Simulation summary

A surface N atom (bonded to 3 Si; 2.1 Å below the adsorbate-free surface's top heavy atom) beside intact adsorbed acetic acid on clean β-Si3N4(10-10) surface (adsorbate coverage of 0.76 per nm²) was studied in r²SCAN+rVV10 (remark: at best metastable, as a reacted form is lower; a bond of the surface opens), where its shortest bond length N-Si equals 1.69 Å and its longest bond length N-Si equals 1.72 Å. An N atom (bonded to 3 Si, and to Si of the surface) of intact adsorbed trisilylamine on bare Si0.5Ge0.5(100), with buckled dimers (p(2×2)) (coverage 0.82 per nm²) was studied in r²SCAN+rVV10 (remark: one random arrangement of the alloy; at best metastable, as a reacted form is lower), where its shortest bond length N-Si equals 1.82 Å, its longest bond length N-Si equals 1.84 Å, its bond length N-Si (to the surface) equals 1.97 Å and its height above the adsorbate-free surface's top heavy atom equals 1.3 Å.